Simulation summary

Crystal & Symmetry & Case & Method & Remark & Result & observed \\
\hline
PdSi & P213 & (001) surface, 9.7 Å film & DFT (PBEsol) & - & work function 4.7 eV & - \\
tetragonal CaMn2Ge2 & No. 139 & (100)-oriented surface, film thickness 3.9 Å & DFT (PBEsol) & - & net magnetic moment 1.3 μB/atom & - \\
tetragonal ordered Mg0.5Cd0.25Zn0.25O & No. 99 & (110)-oriented surface, film thickness 11.0 Å & PBE0@PBE & - & electron affinity 3.0 eV & - \\
monoclinic Ge2Sc2Se2Te3 & No. 8 & (010)-oriented surface, film thickness 8.5 Å & DFT (PBEsol) & - & mean distance to the nearest neighbour 2.679 Å; distance between the film's outermost nuclei 6.581 Å; shortest distance between two atoms 2.515 Å & - \\
rhombohedral ordered Si0.5Ge0.5 & No. 166 & (11-20)-oriented surface, hydrogen-terminated film, 4.0 Å thick & PET-OMat-S (machine-learned potential) & - & surface energy relative to the bulk and H2 molecules 0.153 J/m² & - \\
trigonal TaMoSSe3 & No. 156 & neutral Se-on-S antisite defect, 24-atom simulation cell, with respect to the elemental phases & optB88-vdW & doubtful: it includes the strain energy of another functional's geometry & formation energy 0.9 eV & - \\
Sb3GaSe4Te2 & - & Cl at the Se position (site 3 of 4) in a sheet, substitution level 1/8 & PBEsol+D3(BJ) & doubtful & work function 4.5 eV & - \\
monoclinic CsK3Ag2SbBi & No. 6 & - & r2SCAN+rVV10 & doubtful: it includes the strain energy of another functional's geometry & energy of mixing from K4Ag2SbBi and Cs4Ag2SbBi in the Amm2 structure 13.56 meV/atom & - \\
ScTiN2 & P4/mmm & Al substituting for Sc, 1 in 8 & r2SCAN meta-GGA & - & substitution energy 1.9 eV & - \\
orthorhombic tungsten disulphide & No. 31 & - & PBE+D3(BJ) & - & density of states within about 0.4 eV of the Fermi level 0.296 states/eV per atom & - \\
orthorhombic cadmium monoantimonide & No. 61 & (010)-oriented surface, film thickness 8.3 Å & r2SCAN meta-GGA & - & ionization energy 4.7 eV & - \\
wurtzite magnesia & No. 186 & (11-20)-oriented surface, film thickness 8.3 Å & DFT-LDA & - & ionization energy 5.7 eV & MgO (Fm-3m): ionisation energy = 9.1 eV (UPS) \\
rhombohedral ordered InSe0.5S0.5 & No. 160 & 2D sheet, 2L & PET-OMat-S+D3(BJ) (machine-learned potential) & - & cleavage energy 0.3 J/m2 & - \\
Os & P63/mmc & (10-10) surface, 11.8 Å film & r2SCAN meta-GGA & - & work function 5.2 eV & work function = 5.34 eV (single crystal, (10-10) face) \\
trigonal FePd2Co3Ni3 & No. 157 & - & DFT (PBEsol) & doubtful & density of states within about 0.4 eV of the Fermi level 1.054 states/eV per atom & - \\
Al5PSb2As2 & Cm & - & DFT (PBEsol) & - & formation energy -0.3 eV/atom & - \\
orthorhombic HfTaSi4 & No. 51 & (100)-oriented surface, film thickness 5.4 Å & DFT-LDA & - & computed band gap 0.0 eV & - \\
rhombohedral aluminium oxide & No. 160 & Si at the Al position (6-fold site), substitution level 1/14 & r2SCAN+rVV10 & doubtful: it includes the strain energy of another functional's geometry & substitution energy 5.3 eV & - \\
orthorhombic Zr3SiO8 & No. 65 & Sb at the Zr position (site 2 of 2), substitution level 1/6 & optB88-vdW & - & computed gap between filled and empty levels 0.000 eV & - \\
trigonal ordered Sn0.375Si0.125Ge0.5 & No. 156 & neutral Sn self-interstitial, 32 atoms per supercell & DFT-LDA & - & density of states within about 0.4 eV of the Fermi level 0.198 states/eV per atom & - \\
tetragonal KLaZr2O6 & No. 121 & - & r2SCAN meta-GGA & - & formation energy -3.5 eV/atom & - \\
matlockite-type BaFI & - & S at the I position, substitution level 1/8 & DFT (PBE) & - & lattice constant a 4.610 Å; lattice constant c 8.391 Å; mean distance from the doped site to its 18 nearest neighbours 3.968 Å; change in volume per atom -2.091 % & - \\
α-quartz silicon dioxide & No. 152 & neutral Li interstitial defect, 27 atoms per supercell & r2SCAN meta-GGA & - & computed widest gap near the Fermi level 6.138 eV; computed gap between filled and empty levels 0.000 eV & undoped SiO2 (quartz, P3121): band gap = 9.0 eV (approximate) \\
CuAl2-type chromium diantimonide & No. 140 & neutral Li interstitial defect, 24-atom simulation cell, Cr-rich chemical potentials & r2SCAN meta-GGA & doubtful: it includes the strain energy of another functional's geometry & formation energy 2.0 eV & - \\